Simulation summary

gallium aluminum phosphide (Ga3AlP4) (No. 215), F in an interstitial position (F_i), an ordered alloy; DD-RSH-CAM; minimum F–P interatomic distance in charge state +1 1.71 Å; minimum F–Al interatomic distance in charge state -1 1.84 Å